{"compound": "L12-ordered PdFe₃", "system": "(111) surface plane, 6.4 Å film", "method": "PBEsol", "specific surface energy [J/m2]": 2.2}